First-principles data

Compound & Space group & Theory & Energy of Mn²⁺'s emission from r2SCAN+U [eV] \\
\hline
SrZnO$_{2}$ (strontium zincate) & Pnma, orthorhombic & r²SCAN+U, scaled to measurement & 2.20 \\